First-principles data

gold gallium tin sulfide (AuGaSnS4) (space group I-4); PBEsol; mean electron mass 0.14 m_e
Sn3PbO8 (space group Pm); r2SCAN; mean electron mass 0.18 m_e